Calculated properties

Crystal	Space group	Case	Method	Remark	Result	observed
tetragonal NbF<sub>4</sub> (niobium tetrafluoride)	I4/mmm, no. 139	-	r2SCAN+rVV10	-	computed E<sub>g</sub> (direct) 1.10 eV	-
orthorhombic Re<sub>2</sub>TbSiC	Cmcm, no. 63	-	r2SCAN meta-GGA	-	heat of formation -0.6 eV/atom	-
monoclinic InPd<sub>8</sub>Sb<sub>2</sub>	C2/m, no. 12	-	r2SCAN meta-GGA	-	bulk modulus B 140 GPa	-
Ru4BeSi3	I4/mmm	-	r2SCAN meta-GGA	-	bulk modulus B 273 GPa	-
Ba5V3O12F	P63/m	-	HSE06 hybrid DFT	-	computed E<sub>g</sub> (direct) 5.71 eV	-
SmZrPt6	Fm-3m	-	r2SCAN meta-GGA	-	V/N 17 Å3/atom	-
orthorhombic PtPd<sub>2</sub>Nb	Pmmn, no. 59	-	r2SCAN meta-GGA	-	heat of formation -0.6 eV/atom	-
monoclinic Cu<sub>2</sub>SiTe<sub>3</sub>	Cc, no. 9	-	r2SCANh	-	V/N 26 Å3/atom	-
Hf3Zn5	Cmcm	-	r2SCAN meta-GGA	-	net magnetic moment μ 0.0 μB per atom	-
Sc4AsSe3	Pmmm	-	r2SCAN+rVV10	-	net magnetic moment μ 0.0 μB per atom	-
Ca2MgAsN	P21/m	-	r2SCAN meta-GGA	-	net magnetic moment μ 0.0 μB per atom	-
tetragonal ordered Sr<sub>4</sub>Ga<sub>0.5</sub>Al<sub>5.5</sub>O<sub>12</sub>Se (121) surface	P-4, no. 81	-	r2SCAN meta-GGA	-	surface energy σ 1.3 J m⁻²	-
tetragonal MgAg<sub>2</sub>GeO<sub>4</sub>	I-4, no. 82	-	r2SCAN meta-GGA	-	modulus of elasticity in shear 12 GPa; tensile modulus 35 GPa	-
TbInGe2O7	C2/c	-	r2SCAN meta-GGA	-	V/N 14 Å3/atom	-
cubic double perovskite barium magnesium tungstate	-	-	r2SCANh	-	net magnetic moment μ 0.0 μB per atom	-
orthorhombic RhMgPr (210) surface	Pnma, no. 62	-	BEEF-vdW, on RPBE's structures	-	E<sub>ads</sub>(H) from BEEF-vdW -0.32 eV; ΔE_CO* (BEEF-vdW) -1.38 eV; difference in adsorption energies (H minus CO) at the BEEF-vdW level 1.06 eV	-
rhombohedral InScTe<sub>3</sub>	R3m, no. 160	-	r2SCAN+rVV10	-	net magnetic moment μ 0.0 μB per atom	-
monoclinic ordered In<sub>0.0625</sub>Al<sub>0.9375</sub>AsS<sub>3</sub>	Cm, no. 8	-	optB86b-vdW	-	heat of formation -0.6 eV/atom	-
InSbS4	P2/m	-	r2SCAN+rVV10	-	density ρ 4.38 g cm⁻³; E<sub>compound</sub> − E<sub>competing</sub> phases 66 meV/atom; E<sub>coh</sub> 3.36 eV/atom	-
orthorhombic AlMgCsF<sub>6</sub>	Imma, no. 74	-	r2SCAN+rVV10	-	modulus of elasticity in shear 45 GPa; tensile modulus 110 GPa	-
orthorhombic TlF<sub>3</sub> (thallium(III) fluoride)	Pnma, no. 62	-	DD-r2SCANH with spin-orbit coupling	-	energy by which the lowest direct gap exceeds the band gap with the DD-r2SCANH functional 0.00 eV	-
orthorhombic Al<sub>2</sub>La<sub>5</sub> (110) surface	Ibam, no. 72	-	r2SCAN meta-GGA	-	surface energy σ 0.8 J m⁻²	-
triclinic Ga<sub>2</sub>BaSiSe<sub>6</sub> (01-2) surface	P1, no. 1	-	r2SCAN meta-GGA	-	surface energy σ 0.5 J m⁻²	-
monoclinic SiS<sub>2</sub> (silicon disulfide)	P2<sub>1</sub>/c, no. 14	-	r2SCAN+rVV10	-	density ρ 2.23 g cm⁻³; E<sub>compound</sub> − E<sub>competing</sub> phases -460 meV/atom; E<sub>coh</sub> 4.41 eV/atom	SiS2 (Ibam): density = 2.02 g/cm³ (298 K), cohesive energy = 4.21 eV per atom (heats of formation)
Sc6CuAl3	C2/m	-	r2SCAN meta-GGA	-	modulus of elasticity in shear 42 GPa; tensile modulus 106 GPa	-
tetragonal BaGe<sub>2</sub>P<sub>2</sub> (110) surface	P4<sub>2</sub>mc, no. 105	-	r2SCAN meta-GGA	may be polar	surface energy σ 0.8 J m⁻²	-
WCr2	I4/mmm	(101) surface	r2SCAN meta-GGA	-	vacuum work function 4.2 eV	-
La8Ga7SbO24	P-1	-	HSE06 hybrid DFT	-	net magnetic moment μ 0.0 μB per atom	-
Pr2TeS	R3m	(01-12) surface	r2SCAN meta-GGA	on the Pr side of (01−12), with the saddle 0.14 eV below the gas	H<sub>2</sub> dissociation barrier starting from the gas-phase molecule at the r2SCAN level 0 eV	-
NdNiO3	Pnma	(100) surface	r2SCAN meta-GGA	-	vacuum work function 5.8 eV	-
tetragonal Ga<sub>2</sub>ZnZr (211) surface	P4/mmm, no. 123	-	r2SCAN meta-GGA	-	surface energy σ 1.4 J m⁻²	-
rhombohedral Ag<sub>2</sub>ZnC<sub>2</sub>O<sub>6</sub>	R-3, no. 148	-	HSE06 hybrid DFT	-	computed E<sub>g</sub> (direct) 3.53 eV; computed E<sub>g</sub>^SOC 3.08 eV; density ρ 5.33 g cm⁻³; E<sub>compound</sub> − E<sub>competing</sub> phases 39 meV/atom	-